Calculated properties

Hf<sub>4</sub>Zr<sub>3</sub>N<sub>8</sub> [C2/m], Sc<sub>Zr</sub> center (site 2 of 2), 1 of 6 replaced by HSE06 -> density of states N(E) averaged over approximately E<sub>F</sub> ± 0.4 eV 0.163 states/eV per atom
Hf<sub>2</sub>GeSb [P6<sub>3</sub>/mmc], Sn<sub>Ge</sub> center, 1 of 8 replaced by r²SCAN -> density of states N(E) averaged over approximately E<sub>F</sub> ± 0.4 eV 0.435 states/eV per atom
Mn<sub>2</sub>IrAl [F-43m] by PBEsol (remark: doubtful) -> density of states N(E) averaged over approximately E<sub>F</sub> ± 0.4 eV 0.508 states/eV per atom, near-E<sub>F</sub> spin polarization 73.45 %, maximum spin magnetic moment on a single atom 2.853 μB
Yb<sub>3</sub>Pt<sub>4</sub> [R-3], neutral V<sub>Pt</sub> center (site 2 of 3), 28-atom simulation cell by r²SCAN (remark: doubtful: the average over energy may be far from the value at the Fermi level itself, and can even change the other way) -> density of states N(E) averaged over approximately E<sub>F</sub> ± 0.4 eV 6.810 states/eV per atom
YCu<sub>3</sub>O<sub>4</sub> [Pm-3n], F<sub>O</sub> center, 1 of 16 replaced by HISS -> density of states N(E) averaged over approximately E<sub>F</sub> ± 0.4 eV 0.254 states/eV per atom
YIr<sub>4</sub>Ge<sub>6</sub> [I-42m], neutral Y<sub>i</sub> center, 33-atom simulation cell by PBEsol -> density of states N(E) averaged over approximately E<sub>F</sub> ± 0.4 eV 0.371 states/eV per atom
Ti5In3 [P63/mcm] by LDA -> density of states N(E) averaged over approximately E<sub>F</sub> ± 0.4 eV 1.218 states/eV per atom
WCr<sub>5</sub> [P-1] by optB88-vdW -> density of states N(E) averaged over approximately E<sub>F</sub> ± 0.4 eV 0.774 states/eV per atom
Hf<sub>2</sub>Ni<sub>2</sub>BiSb [C2/m] by rVV10 (remark: doubtful: the average over energy may be far from the value at the Fermi level itself, and can even change the other way) -> density of states N(E) averaged over approximately E<sub>F</sub> ± 0.4 eV 0.634 states/eV per atom
Zr7Te [Fm-3m], Br substituting for Te, 1 in 4 by r²SCAN+SOC -> density of states N(E) averaged over approximately E<sub>F</sub> ± 0.4 eV 1.153 states/eV per atom
Zr2PtSi2 [C2/m], Hf substituting for Zr, 1 in 14 by r²SCAN -> density of states N(E) averaged over approximately E<sub>F</sub> ± 0.4 eV 0.504 states/eV per atom
YScPt [P31m] by PBEsol -> density of states N(E) averaged over approximately E<sub>F</sub> ± 0.4 eV 0.996 states/eV per atom